Task: estimate the r2SCAN result for tetragonal SrAu2Zn6 (No. 123).
Answer: states at the Fermi level 0.27 per eV per atom

Task: estimate the r2SCAN result for monoclinic Na3NpZr2S6 (No. 12).
Answer: states at the Fermi level 0.35 per eV per atom

Q: What does r2SCAN give for orthorhombic Sc5MgAl6 (No. 71)?
A: The states at the Fermi level is 0.41 per eV per atom.

Q: What does r2SCAN give for YbPtZn (Pnma)?
A: The states at the Fermi level is 0.65 per eV per atom.

Task: estimate the r2SCAN result for monoclinic Ti3Cr3Si5 (No. 12).
Answer: states at the Fermi level 0.53 per eV per atom

Task: estimate the r2SCAN result for Hf3Ir2Zn (Cmmm).
Answer: states at the Fermi level 0.62 per eV per atom

Task: estimate the r2SCAN result for monoclinic Ca8Rh2Zn (No. 8).
Answer: states at the Fermi level 0.57 per eV per atom

Task: estimate the r2SCAN result for Ca2CuSi2 (C2/m).
Answer: states at the Fermi level 0.31 per eV per atom